## Ca2AlGaTa2O10 (C2)
r²SCAN results
average electron effective mass: 0.96 m_0

## Al1 Ca1 Co1 Sr1 (Cm)
PBEsol results
electronic DOS in a window of about ±0.4 eV centered on the Fermi energy: 0.871 states/eV per atom
frequency of the highest optical mode at Γ in the computed cell: 333.6 cm^-1

## Au1 In1 O4 Ra2 (P4/mmm), -0.75% (110) biaxial strain
r2SCAN+D3(BJ) results
energy relative to the unstrained structure: 1.319 meV per atom
average in-plane stress (tensile positive): -1.513 GPa

## Mo4 Nb1 Ti1 (Cmm2)
PET-OMAD-S (machine-learned potential) results
formation enthalpy: -0.1 eV atom⁻¹

## Pb3 S2 Te2 Zn1 (R3m)
LDA results
remark: doubtful
orientationally averaged effective hole mass (harmonic average): 0.650 m_0

## Bi2 Cd1 Hf1 O6 (R3)
r2SCAN+D3(BJ)-ATM results
average electron effective mass: 0.83 m_0

## BaAuGe2 (R-3m)
MGGAC results
electronic DOS in a window of about ±0.2 eV centered on the Fermi energy: 0.284 states/eV per atom
average band velocity magnitude at E_F: 6.954 10⁵ m/s

## Cd1 Li2 Si1 Te4 (I4̄2m)
PET-OMAD-S+D3(BJ) (machine-learned potential) results
formation enthalpy: -0.4 eV atom⁻¹